Computed values

With r²SCAN with HSE06 band edges, we obtain for a copper-on-silicon antisite defect (CuSi) in Cu₂SiSeS₂ (Imm2) (remark: further charges may be stable) an acceptor level (-/0) above Ev of 0.10 eV and an acceptor level (-/0) below Ec of 1.16 eV.

With r²SCAN+rVV10 with HSE06 band edges, we obtain for lithium on the calcium site (LiCa) in barium calcium telluride BaCa₅Te₆ (C2/m) (defect at 2d (0, 0.5, 0.5), synthesis conditions under which it forms most readily) (remark: further charges may be stable) a charge-state 0 formation energy (EF at the VB maximum) of 1.13 eV and a charge-state -1 formation energy (EF at the VB maximum) of 1.23 eV.

With r²SCAN, we obtain for a (100)-oriented surface of spinel Si₃N₄ (terminated by half a plane of Si over Si₂N₄) a surface relaxation Δz of the outer Si atoms (relative to the slab center, outward positive) of 0.15 Å.

Calculations on a (11̄0)-oriented surface of SnCu₂BaSeS₃ (P1) (terminated by Cu over SeS, from the bulk band edges) with HSE yield an IP of 5.8 eV.

Calculations on the (001) surface of Sr4Bi2O (I4/mmm) (ending in Sr over Bi, from the bulk band edges) with HSE yield an IP of 3.9 eV.

Calculations on a zirconium vacancy (VZr) in ordered Hf₀.₇₅Zr₀.₂₅S₂ (R3̄m) (in the growth limit that most favours this defect) with r²SCAN+rVV10 with HSE06 band edges yield a defect formation energy with EF halfway between the VBM and CBM of 3.63 eV.

With r²SCAN with HSE06 band edges, we obtain for interstitial oxygen (Oᵢ) in bismuth palladium zirconium oxide Bi₂PdZrO₆ (C2) (remark: further charges may be stable) a N_unpaired (q = 0) of 0.00, a N_unpaired (q = -1) of 1 and a N_unpaired (q = -2) of 0.00.

Calculations on the (010) surface of Sb3O7F (Cmmm) (ending in Sb over O) with r²SCAN yield a surface relaxation Δz of the outer Sb atoms (relative to the slab center, outward positive) of -0.30 Å.